DFT results

Calculations on C in Fd-3m (under a constant hydrostatic tension of 2 GPa, in tension along [111], other stresses relaxed, stress and strain counted from the hydrostatic state) with DFT-r2SCAN yield an interatomic distance for the most elongated C–C neighbor pair under 12.5% tensile strain of 1.795 Å, an interatomic distance for the most elongated C–C neighbor pair under 13.8% tensile strain of 1.830 Å and an interatomic distance for the most elongated C–C neighbor pair under 15% tensile strain of 1.902 Å.